DFT results

[r²SCAN] monoclinic Yb2GeS4 in P21/m: crystal density = 5.81 g/cc
[r²SCAN] monoclinic Cs3U2O6(PO4) in C2/c: crystal density = 5.59 g/cc
[r²SCAN] monoclinic BaP4O11 in P21/c: crystal density = 2.56 g/cc
[r²SCAN] Ag4OF2 in I4/mmm (remark: elastically unstable): crystal density = 7.12 g/cc